Simulation summary

| Crystal | Space group | Method | Result |
|---|---|---|---|
| cubic KAt | #225 | r²SCAN+rVV10 | gap slope with pressure 133 meV/GPa; computed gap slope with log volume -1.69 eV; computed least direct gap slope with log volume -1.69 eV; hydrostatic bulk modulus 12.7 GPa |
| orthorhombic Ag3SbF8 | #21 | r²SCAN+rVV10 | gap slope with pressure -121 meV/GPa; computed gap slope with log volume 1.69 eV; computed least direct gap slope with log volume 1.69 eV; hydrostatic bulk modulus 14.0 GPa |
| In2Nb6VCl18 | R-3 | r²SCAN+U | gap slope with pressure -31.7 meV/GPa; computed gap slope with log volume 1.01 eV; computed least direct gap slope with log volume 0.84 eV; log moment slope with log volume -0.02; hydrostatic bulk modulus 32.0 GPa |
| cubic TaRhSr2O6 | #225 | DFT-r2SCAN | gap slope with pressure 22.8 meV/GPa; computed gap slope with log volume -4.31 eV; computed least direct gap slope with log volume -4.37 eV; hydrostatic bulk modulus 189 GPa |